Calculated properties

We ran r²SCAN+rVV10 on a free-standing (110) film of 8 cation layers cut from polar orthorhombic (Pca21) HfO2 (polar axis c, bare) (remark: not checked against measurements) and found that its mean bond length in cation layer 1 (counted from the surface, mean of both faces) is 2.060 Å, its mean bond length in cation layer 2 (counted from the surface, mean of both faces) is 2.126 Å, its mean bond length in cation layer 3 (counted from the surface, mean of both faces) is 2.126 Å and its mean bond length in cation layer 4 (counted from the surface, mean of both faces) is 2.131 Å. We ran r²SCAN+rVV10 on a free-standing (101) film of 8 cation layers cut from polar orthorhombic (Pca21) ZrO2 (polar axis c, with 1 × (O replaced by 2 F) on each face per 37 Å² cell, faces named by its polarization as cut) (remark: not checked against measurements; the film left that phase as it relaxed, and what it became depends on the search) and found that its mean bond length in cation layer 1 (counted from the polarization's positive face) is 2.087 Å, its mean bond length in cation layer 2 (counted from the polarization's positive face) is 2.136 Å, its mean bond length in cation layer 3 (counted from the polarization's positive face) is 2.142 Å, its mean bond length in cation layer 4 (counted from the polarization's positive face) is 2.145 Å, its mean bond length in cation layer 5 (counted from the polarization's positive face) is 2.145 Å and its mean bond length in cation layer 6 (counted from the polarization's positive face) is 2.142 Å. We ran r²SCAN+rVV10 on a vacuum-separated Hf0.5Zr0.5O2 (101) slab containing 8 cation planes and constructed from the non-centrosymmetric orthorhombic structure (space group Pca2_1) (polarized along c, alternating planes of hafnium and zirconium, F⁻ attached to the positive face and fluorine substituted for oxygen on the negative face, 2 of each per 37 Å²) (remark: not checked against measurements; it may have no barrier to the lower form; only metastable) and found that its mean bond length in cation layer 1 (counted from the polarization's positive face) is 2.056 Å, its mean bond length in cation layer 2 (counted from the polarization's positive face) is 2.131 Å, its mean bond length in cation layer 3 (counted from the polarization's positive face) is 2.165 Å, its mean bond length in cation layer 4 (counted from the polarization's positive face) is 2.181 Å, its mean bond length in cation layer 5 (counted from the polarization's positive face) is 2.152 Å and its mean bond length in cation layer 6 (counted from the polarization's positive face) is 2.138 Å.